Computed values

Q: What does HSE give for the (11-20) facet of BiKTe2 (space group R-3m) (film 9.0 angstroms in thickness)?
A: The surface energy per unit area is 0.2 J/m2.

Q: What does GGA-PBEsol give for GaInAg2Mg4S8 (space group Amm2)?
A: The cell volume per atom is 22 Å³ per atom.